First-principles data

the gas-phase dissociation Mo(vinyl)F5 → MoF5 + C2H3 by B2GP-PLYP-D3(BJ)//ωB97X-D3(BJ) (remark: not checked against measurements) => bond strength (BDE, 0 K) 1.48 eV
interstitial hydrogen in amorphous indium gallium zinc oxide (In:Ga:Zn = 2:2:1), 168-atom supercell, sample 3, E_F at the CBM, referenced to ½H2 by DD-PBE0 (remark: a learned potential made the glass; not checked against measurements; includes a lasting rearrangement of the glass) => formation energy of a hydroxyl with two nearby trapped electrons at the most stable site in charge state -1 -0.57 eV
wurtzite AlN doped with 41.7% Sc on the cation sites, (0001) film, -3% biaxial strain, one Al28Sc20N48 SQS, lowest-barrier unconstrained switching path found, 48 f.u. by HSE06 on r2SCAN+rVV10 geometries (remark: not checked against measurements) => energy barrier to polarisation reversal, ΔE_b 59.6 meV per formula unit
Si solute at the (11-24)[1-100] symmetrical tilt grain boundary in hcp Ru, replacing Ru at the most open boundary site, coverage of one solute atom per 0.65 nm² by r²SCAN (remark: this method missed its lab check) => solute binding energy relative to a substitutional site in bulk Ru, negative if bound -0.15 eV
wurtzite AlN with Gd on 33.3% of the cation sites, (0001) film at -1% biaxial strain, one quasi-random Al32Gd16N48 cell by DFT-LDA (remark: not checked against measurements) => low-frequency dielectric constant for E ⊥ c, clamped cell 11.20, static dielectric constant parallel to c at constant strain, ε_∥^S 13.59
GaP (gallium phosphide) (F-43m), substitutional Zr solute on the Ga site at a coherent (111) twin boundary, rotational twin, charge state +1 by HSE06 on r2SCAN geometries (VASP) (remark: not checked against measurements; uncertain by about 0.005 eV from the potential step across the fault) => dopant segregation energy at the site closest to the fault plane, taken from the side of the polar fault with the lower dopant energy, negative values meaning segregation is favored -0.063 eV, dopant segregation energy at the most favorable site near the fault, taken from the side of the polar fault with the lower dopant energy, negative values meaning segregation is favored -0.073 eV
one Ag atom on free-standing monolayer 1H-MoSe2 with two Se vacancies, one in each face and as close as they can be by HSE06+rVV10 on r2SCAN+rVV10 geometries (remark: not checked against measurements) => activation energy for penetration of the sheet from the site where it lands 2.25 eV
tetragonal P42/nmc HfO2 with B substituting 6.25% of the cation sites and charge-compensating vacancies on 1.56% of the O sites, zero external stress, random alloy modelled by one Hf30B2O63 SQS by r2SCAN+rVV10 (remark: the tetragonal cell is distorted, and is tetragonal only on average) => average Bader charge of B 2.43 e, average Bader charge of Hf 2.73 e, average Bader charge of O -1.38 e
Cu2O(100) with 5.6×10¹⁴ cm⁻² bridging OH (copper native oxide model), reaction [C6H6N]* + HfCl4 → Cl* + [C6H6N]HfCl3 at a full inhibitor layer of aniline (bound by aniline + OH* → C6H6N* + H2O; 4.2 per nm²), lateral cell area: 1.43 nm² by rev-vdW-DF2//r2SCAN+rVV10 (remark: not checked against measurements) => ΔE_r for non-interacting reactants going to non-interacting products 0.43 eV
wurtzite AlN alloyed with Zn and Hf at 8.33% and 8.33% of the cation sites, respectively, (0001) film, +1% biaxial strain, one Al40Zn4Hf4N48 SQS by r²SCAN (remark: not checked against measurements) => a 3.197 Å, cell parameter c 4.979 Å
the reaction CH3C(N)NC(CH)O* → CH3C(N)N* + CHCO* on Cu(111) by r2SCAN+rVV10//rev-vdW-DF2 (remark: not checked against measurements) => surface reaction energy ΔE, each adsorbate in its own cell 0.68 eV
intermetallic Y2Ni2Ga (Immm), r²SCAN geometry, a < b < c setting by LAK => G/A (ballistic) across (111) 0.542 ×10¹⁵ S/m²